compound	symmetry	case	functional	mean Br-site bond distance (CN = 4) [Å]
HgZnBiBr	P3m1	at the lattice parameters of HgZnBiI	DFT-PBE	3.114